## Au₆HgPd (space group I4/mmm)
BLYP results
remark: doubtful
density of states within about 0.2 eV of the Fermi energy: 0.334 states/eV per atom

## Rh3Pt (space group I4/mmm)
HISS results
density of states within about 0.2 eV of the Fermi energy: 0.909 states/eV per atom
mean magnitude of the group velocity on the Fermi surface: 5.626 10⁵ m/s

## InV₂ (space group I4/mmm), +3% uniaxial strain along [001]
DFT (PBEsol) results
density of states within about 0.2 eV of the Fermi energy: 0.704 states/eV per atom
mean magnitude of the group velocity on the Fermi surface: 3.534 10⁵ m/s
direction-averaged ωp: 4.070 eV
ħω_p,ab: 4.778 eV
intraband plasma frequency ωp (E ∥ c): 2.011 eV
orientationally averaged ρλ figure of merit: 12.35 10⁻¹⁶ Ω m²

## ZnMg (space group R-3m)
DFT-LDA results
density of states within about 0.2 eV of the Fermi energy: 0.404 states/eV per atom